DFT results

* ScFe2Ga2C (P4/mmm): r²SCAN largest magnetic moment from the spin density integrated over an atomic sphere 1.95 Bohr magnetons, energy of the lowest competing magnetic order relative to the lowest altermagnetic order -39 meV per magnetic atom
* Sc6CrSb2 (P-62m): r²SCAN average QTAIM atomic volume of Sc 14.5 Å^3, average QTAIM atomic volume of Cr 38.9 Å^3, average QTAIM atomic volume of Sb 40.2 Å^3
* TlPr(SeO3)2 (C2/c): r²SCAN n-type DOS effective mass 2.0 m₀, effective DOS Nc (T = 300 K) 7.2e+19 per cm³, ΔE to next CB 0.22 eV, effective mass of a hole (m*h) 3.0 m₀, DOS effective mass m*_DOS (holes) 7.3 m₀, valence-band effective DOS at 300 K 5e+20 per cm³
* TaV2MoO6 (R3): r2SCAN+U ratio of bulk to shear moduli (K/G) 2.31, P-wave velocity VP 6.46 km s⁻¹, shear wave velocity 3.38 km s⁻¹, Debye sound velocity vD 3.78 km s⁻¹, Debye temperature (ΘD) 502 K, glass limit of κ_lat 1.5 W m-1 K-1
* Ca2LaUO6 (Pc): r2SCAN+U NN U–O separation 2.12 Å, NN Ca–O separation 2.28 Å, NN La–O separation 2.37 Å
* Ca2Pt4Zn3Ga (P-4m2): r²SCAN average QTAIM atomic volume of Ca 13.7 Å^3, average QTAIM atomic volume of Pt 25.4 Å^3, average QTAIM atomic volume of Zn 13.7 Å^3, average QTAIM atomic volume of Ga 14.7 Å^3
* Y5Al2Sb2 (Cmce): r2SCAN+rVV10 density of electronic states at εF 0.41 per eV per atom
* Sc2NiGe3 (Cm): r²SCAN intraband plasma frequency 3.22 eV, root mean square (RMS) electron velocity on the Fermi surface 3.30 ×10⁵ m/s, figure of merit ρ0λ 16.6 ×10⁻¹⁶ Ω m², minimum unscreened plasma frequency 2.88 eV, highest plasma frequency ωp in any direction 3.47 eV, ρ0λ along the best axis 13.2 ×10⁻¹⁶ Ω m²